1. reaction RhO(cod)* → RhO* + cod* on Rh(211), cod: 1,5-cyclooctadiene: harmonic transition-state theory on r2SCAN+rVV10//rev-vdW-DF2 (remark: the same calculation in rev-vdW-DF2 missed its lab check on barriers; the slab's lower magnetic state isn't used) log10 of the forward rate constant in s⁻¹ (200 °C) 6.7, log10 of the forward rate constant in s⁻¹ (300 °C) 7.9, log10 of the forward rate constant in s⁻¹ (400 °C) 8.7, log10 of the backward rate constant in s⁻¹ (300 °C, per site at unit coverages) 3.9
2. CCHCHO* dissociation to CCHCO* + H* at the (0001) surface of ruthenium: harmonic transition-state theory on r2SCAN+rVV10//rev-vdW-DF2 (remark: the same calculation in rev-vdW-DF2 missed its lab check on barriers) log10 of the forward rate constant in s⁻¹ (200 °C) 11.0, log10 of the forward rate constant in s⁻¹ (300 °C) 11.3, log10 of the forward rate constant in s⁻¹ (400 °C) 11.5, log10 of the backward rate constant in s⁻¹ (300 °C, per site at unit coverages) 8.2
3. reaction AlH2(iPr-amd)* → AlH(iPr-amd)* + H* on Co(0001), iPr-amd: N,N'-diisopropylacetamidinate: harmonic transition-state theory on optB88-vdW//rev-vdW-DF2 (remark: the same calculation in rev-vdW-DF2 missed its lab check on barriers) log10 of the forward rate constant in s⁻¹ (200 °C) 10.9, log10 of the forward rate constant in s⁻¹ (300 °C) 11.1, log10 of the forward rate constant in s⁻¹ (400 °C) 11.3, log10 of the reaction probability per collision from the gas (300 °C) 0.0
4. the reaction AlFI3* → AlFI2* + I* on Al/Rh-terminated RhAl(110): harmonic transition-state theory on optB88-vdW//rev-vdW-DF2 (remark: the same calculation in rev-vdW-DF2 missed its lab check on barriers; an adsorbate has partly split; the barrier may be too low, as DFT didn't follow the whole path) log10 of the forward rate constant in s⁻¹ (200 °C) 11.0, log10 of the forward rate constant in s⁻¹ (300 °C) 11.2, log10 of the forward rate constant in s⁻¹ (400 °C) 11.4
5. SiHCl₃* → SiCl₃* + H* on the Si-terminated NbSi₂(101̄2) surface: harmonic transition-state theory on optB88-vdW//rev-vdW-DF2 (remark: the same calculation in rev-vdW-DF2 missed its lab check on barriers; the saddle is mainly another motion than the bond's breaking) log10 of the forward rate constant in s⁻¹ (200 °C) 10.0, log10 of the forward rate constant in s⁻¹ (300 °C) 10.3, log10 of the forward rate constant in s⁻¹ (400 °C) 10.6, log10 of the backward rate constant in s⁻¹ (300 °C, per site at unit coverages) 3.7, log10 of the reaction probability per collision from the gas (300 °C) -1.6
6. the reaction CoCp2* + H* → Co(Cp)* + CpH* on Co/Si-terminated CoSi(100): harmonic transition-state theory on optB88-vdW//rev-vdW-DF2 (remark: the same calculation in rev-vdW-DF2 missed its lab check on barriers; the path may rise further; only an estimate, as no saddle converged) log10 of the forward rate constant in s⁻¹ (200 °C, per site at unit coverages) -4.0, log10 of the forward rate constant in s⁻¹ (300 °C, per site at unit coverages) -1.0, log10 of the forward rate constant in s⁻¹ (400 °C, per site at unit coverages) 1.1, log10 of the backward rate constant in s⁻¹ (300 °C, per site at unit coverages) -15.8
7. decomposition of adsorbed CH₃NCH to adsorbed CH₃N and adsorbed CH on the Mo(110) surface: harmonic transition-state theory on optB88-vdW//rev-vdW-DF2 (remark: the same calculation in rev-vdW-DF2 missed its lab check on barriers) log10 of the forward rate constant in s⁻¹ (200 °C) 5.6, log10 of the forward rate constant in s⁻¹ (300 °C) 7.0, log10 of the forward rate constant in s⁻¹ (400 °C) 7.9, log10 of the backward rate constant in s⁻¹ (300 °C, per site at unit coverages) -3.5
8. the reaction RuO2* → RuO* + O* on Al-terminated RuAl(100) precovered with 20.5 O per nm², 1.07 nm² cell: harmonic transition-state theory on rev-vdW-DF2 (remark: this method missed its lab check on clean surfaces' barriers; the surface itself rearranges; the layer rearranges into a higher form than its reference, and a lower one may exist; an adsorbed state may be short-lived; the layer has a lower arrangement that the search missed; may include a further rebuilding of the surface; no saddle, and the path may rise further) log10 of the forward rate constant in s⁻¹ (200 °C) -11.1, log10 of the forward rate constant in s⁻¹ (300 °C) -7.0, log10 of the forward rate constant in s⁻¹ (400 °C) -4.1, log10 of the backward rate constant in s⁻¹ (300 °C, per site at unit coverages) -38.9
9. reaction Ta(CH3O)* → Ta* + CH3O* on N-terminated ε-TaN(10-11): harmonic transition-state theory on r2SCAN+rVV10//rev-vdW-DF2 (remark: the same calculation in rev-vdW-DF2 missed its lab check on barriers) log10 of the forward rate constant in s⁻¹ (200 °C) -1.9, log10 of the forward rate constant in s⁻¹ (300 °C) 0.5, log10 of the forward rate constant in s⁻¹ (400 °C) 2.2, log10 of the backward rate constant in s⁻¹ (300 °C, per site at unit coverages) 6.4
10. Si₃H₈* dissociation to SiH₃SiH₂* + SiH₃* on Si-terminated MoSi₂(112) (tetragonal phase): harmonic transition-state theory on r2SCAN+rVV10//rev-vdW-DF2 (remark: the same calculation in rev-vdW-DF2 missed its lab check on barriers) log10 of the forward rate constant in s⁻¹ (200 °C) 6.9, log10 of the forward rate constant in s⁻¹ (300 °C) 7.8, log10 of the forward rate constant in s⁻¹ (400 °C) 8.4, log10 of the backward rate constant in s⁻¹ (300 °C, per site at unit coverages) -5.0, log10 of the reaction probability per collision from the gas (300 °C) -4.4
11. formation of Cl* and H* from HCl* on the Ru/Si-terminated (110) slab of RuSi in its CsCl-type phase: harmonic transition-state theory on RPBE//rev-vdW-DF2 (remark: the reactant is unbound in this method, so this means little) log10 of the forward rate constant in s⁻¹ (200 °C) 11.5, log10 of the forward rate constant in s⁻¹ (300 °C) 11.6, log10 of the forward rate constant in s⁻¹ (400 °C) 11.7
12. the reaction SiH3I* → SiH2I* + H* on Si/Ti-terminated Ti5Si3(0001): harmonic transition-state theory on optB88-vdW//rev-vdW-DF2 (remark: the same calculation in rev-vdW-DF2 missed its lab check on barriers; the program warned about an electronic state; an adsorbate has partly split; the barrier may be too low, as DFT didn't follow the whole path; it probably has a faster way to split) log10 of the forward rate constant in s⁻¹ (200 °C) 9.5, log10 of the forward rate constant in s⁻¹ (300 °C) 10.2, log10 of the forward rate constant in s⁻¹ (400 °C) 10.7
13. the reaction C2H2* → CHC* + H* on Si-terminated PtSi(011) (axes b < a < c): harmonic transition-state theory on RPBE//rev-vdW-DF2 log10 of the forward rate constant in s⁻¹ (200 °C) -6.8, log10 of the forward rate constant in s⁻¹ (300 °C) -3.1, log10 of the forward rate constant in s⁻¹ (400 °C) -0.4, log10 of the backward rate constant in s⁻¹ (300 °C, per site at unit coverages) -0.5, log10 of the reaction probability per collision from the gas (300 °C) -4.1
14. decomposition of PH₂* into PH* and H* over Ni/Si-terminated NiSi(010) (lattice constants ordered b < a < c): harmonic transition-state theory on rev-vdW-DF2 (remark: this method missed its lab check on barriers) log10 of the forward rate constant in s⁻¹ (200 °C) 11.8, log10 of the forward rate constant in s⁻¹ (300 °C) 12.0, log10 of the forward rate constant in s⁻¹ (400 °C) 12.2, log10 of the backward rate constant in s⁻¹ (300 °C, per site at unit coverages) 6.6
15. dissociation of adsorbed CH₃CH(CH₃)NH₂ into adsorbed CH₃CH(CH₃)NH and H on the Al/Ni-terminated NiAl(110) surface: harmonic transition-state theory on optB88-vdW//rev-vdW-DF2 (remark: the same calculation in rev-vdW-DF2 missed its lab check on barriers) log10 of the forward rate constant in s⁻¹ (200 °C) 3.9, log10 of the forward rate constant in s⁻¹ (300 °C) 5.5, log10 of the forward rate constant in s⁻¹ (400 °C) 6.6, log10 of the backward rate constant in s⁻¹ (300 °C, per site at unit coverages) 5.9, log10 of the reaction probability per collision from the gas (300 °C) -1.5
16. reaction TiCpCl3* → Ti(cyclo[CCHCHCHCH])Cl3* + H* on Al-terminated γ-TiAl(110): harmonic transition-state theory on r2SCAN+rVV10//rev-vdW-DF2 (remark: the same calculation in rev-vdW-DF2 missed its lab check on barriers; the energy of spin polarization is rev-vdW-DF2's; the slab's lower magnetic state isn't used) log10 of the forward rate constant in s⁻¹ (200 °C) 3.2, log10 of the forward rate constant in s⁻¹ (300 °C) 4.8, log10 of the forward rate constant in s⁻¹ (400 °C) 6.0, log10 of the backward rate constant in s⁻¹ (300 °C, per site at unit coverages) -3.1, log10 of the reaction probability per collision from the gas (300 °C) -4.5